DFT results

According to r²SCAN, monoclinic Y₂RhZn (space group P2₁/m) has an imaginary dielectric function ε2 (interband only) at 0.5 eV of 81, an imaginary dielectric function ε2 (interband only) at 0.75 eV of 54, an imaginary dielectric function ε2 (interband only) at 1 eV of 37, an imaginary dielectric function ε2 (interband only) at 1.25 eV of 30, an imaginary dielectric function ε2 (interband only) at 1.5 eV of 18 and an imaginary dielectric function ε2 (interband only) at 2 eV of 14.